First-principles data

At the PBEsol level, the band of the bend of OH bonded to Si (mixed with the Si-O stretch of OH bonded to Si; motion of the slab's own bonds; the higher in wavenumber of 2 such; 4 modes per cell) on α-cristobalite SiO2(101) with 4.9 single silanols per nm² (1.6 nm² cell) (remark: not checked against measurements; rough, from few k-points) shows a sum of the two in-plane components of the infrared intensity per cell of 400 km/mol.